{"compound": "tetragonal CdSb2O6", "space_group": "No. 136", "method": "HSE06 hybrid DFT", "volume [Å³/atom]": 12.2}